Calculated properties

Compound & Symmetry & Functional & Remark & Computed band gap [eV] \\
\hline
RbHoO2 & R-3m, #166 & GGA-PBE & 4f levels left out & 3.6 \\
BaOs2O6 & Cmmm, #65 & r²SCAN & - & 0.5 \\